Calculated properties

Calculations on SiHCl3 on amorphous SiO2 with 4.1 OH/nm² (non-dissociative adsorption, θ = 0.69 nm⁻²) with ωB97M-V//r2SCAN+rVV10 (remark: the same calculation in r2SCAN+rVV10 missed its lab check; one small patch, and a learned potential made the glass; the surface is metastable, as it has a lower form) yield an adsorption energy (negative if bound) of -0.68 eV.

Calculations on CF on clean Si(100)-p(2×2) with buckled dimers (non-dissociative adsorption, θ = 0.85 nm⁻²) with rev-vdW-DF2//r2SCAN+rVV10 (remark: the same calculation in r2SCAN+rVV10 missed its lab check; at best metastable, as a reacted form is lower in r2SCAN+rVV10) yield an adsorption energy (negative if bound) of -3.40 eV.

Calculations on Cl2 on fluorinated monoclinic HfO2(-111) with 18.3 F/nm² (non-dissociative adsorption, θ = 0.76 nm⁻²) with rev-vdW-DF2//r2SCAN+rVV10 (remark: not checked against measurements; the surface is metastable, as it has a lower form) yield an adsorption energy (negative if bound) of -0.27 eV.

Calculations on adsorbed CO on hydroxylated alpha-Al2O3(0001), 15.3 bridging OH/nm² (non-dissociative adsorption, θ = 0.73 nm⁻²) with r2SCAN+rVV10 (remark: not checked against measurements) yield an adsorption energy (negative if bound) of -0.23 eV.